[GFN1-xTB (tight binding)] GeSi4C (Imm2, No. 44), +2% uniaxial deformation along [001]: DOS near E_F (about ±0.2 eV) = 0.045 states/eV per atom, strain energy E_s = 2.505 meV atom⁻¹, axial stress under uniaxial loading (tensile positive) = 2.082 GPa